{"compound": "a regular Zn-O bond near the interface of amorphous Al2O3 on amorphous In3GaZn2O8", "system": "0.6 Å into the amorphous In3GaZn2O8 from interface 2, total charge 0, reaction: Zn-O + H2 → Zn-H + H-O", "method": "RPBE", "remark": "one path at one site in one model; may include a change elsewhere in the stack; not checked against measurements", "transition-state energy, E_TS, with the bare neutral site and H2 in the gas phase as the energy zero [eV]": 2.25, "final-state energy on the reaction path, measured from the unreacted neutral site and isolated H2 [eV]": 1.27}